| crystal | symmetry | system | theory | remark | net magnetization [μB per atom] |
|---|---|---|---|---|---|
| W7Co | C2/m, monoclinic | - | LDA | not the ground state | 0.18 |
| ordered Ta0.5Nb0.5Co3Al2 | Pmm2, orthorhombic | - | r2SCAN | - | 0.36 |
| ZnNi2O4 | Fd-3m | +2.4% biaxial strain in the (111) plane | PBE | - | 0.29 |
| Mn2Co3Pt3 | P-4m2, tetragonal | - | PBE | doubtful | 1.48 |
| Co2NiIn | I4/mmm, tetragonal | under biaxial strain of +2.4% in the (001) plane | r2SCAN | - | 0.97 |
| FeNbSe4 | P-6m2 | - | rev-vdW-DF2 | - | 0.25 |
| NaCrNbO5 | C2/c, monoclinic | - | PBE+U | - | 0.25 |
| manganese monoselenide (MnSe) | P6_3/mmc, hexagonal | - | r2SCAN | - | 0.00 |